Calculated properties

With B3LYP-D4/C-PCM with no outer waters, we obtain for the aqueous species Co(NH<sub>3</sub>)<sub>4</sub>(H<sub>2</sub>O)<sub>2</sub>³⁺ (S = 0 state in an octahedral environment) a shortest bond length from Co to ammonia of 1.931 Å, a longest bond length from Co to ammonia of 1.965 Å and a Co–O(H2O) bond length of 1.981 angstrom.